With r2SCAN ΔSCF on r2SCAN+rVV10 geometries, we obtain for a surface O atom (bonded to 3 Hf, and to Hf of the adsorbate; 1.1 Å below the adsorbate-free surface's top heavy atom) beside intact adsorbed Hf(OtBu)4 on hydroxylated m-HfO$_2$($\bar{1}$11) with terminal and bridging OH coverages of 2.3 and 2.3 nm⁻² (coverage 0.57 per nm²) (remark: its lab check passed, but had no case like this) an O 1s BE (vs. E$_{vac}$ of the adsorbate-free surface, one-point calibration to experiment) of 535.11 eV, an O 1s CLS relative to the substrate component of -0.09 eV, an O 1s initial-state shift vs. the substrate line of -0.11 eV and a final-state component of the O 1s CLS (referenced to the substrate line) of 0.02 eV.

Calculations on an O atom (in C5HF6O2; bonded to C, and to 2 Zn of the surface) of reacted hexafluoroacetylacetone (enol) (split into C5HF6O2 (on Zn) and H (on O)) on fluorinated wurtzite ZnO(10-10), with 11.9 F per nm² (coverage 0.75 per nm²) with PBEsol ΔSCF on r2SCAN+rVV10 geometries (remark: its lab check passed, but had no case like this; the surface is metastable, as it has a lower form; other products may be lower) yield an O 1s BE (vs. E$_{vac}$ of the adsorbate-free surface, one-point calibration to experiment) of 538.49 eV and an O 1s CLS relative to the substrate component of 1.30 eV.

With r2SCAN ΔSCF on r2SCAN+rVV10 geometries, we obtain for a surface O atom (bonded to 3 Al; accepting an H bond from O; 2.3 Å below the adsorbate-free surface's top heavy atom) beside intact adsorbed acetic acid on hydroxyl-covered α-Al$_2$O$_3$(0001) bearing 5.1 bridging and 5.1 terminal OH per nm² (coverage 0.73 per nm²) (remark: a bond of the surface opens) an O 1s BE (vs. E$_{vac}$ of the adsorbate-free surface, one-point calibration to experiment) of 536.40 eV, an O 1s CLS relative to the substrate component of -0.12 eV, an O 1s initial-state shift vs. the substrate line of -0.30 eV and a final-state component of the O 1s CLS (referenced to the substrate line) of 0.18 eV.

Calculations on an O atom (bonded to C; O-C 1.15 Å) of intact adsorbed Mo(CO)6 on clean MgO(100) slab (coverage 0.71 per nm²) with r2SCAN ΔSCF on r2SCAN+rVV10 geometries (remark: its lab check passed, but had no case like this; a bond of the surface opens) yield an O 1s BE (vs. E$_{vac}$ of the adsorbate-free surface, one-point calibration to experiment) of 537.32 eV, an O 1s CLS relative to the substrate component of 3.45 eV, an O 1s initial-state shift vs. the substrate line of 3.55 eV and a final-state component of the O 1s CLS (referenced to the substrate line) of -0.10 eV.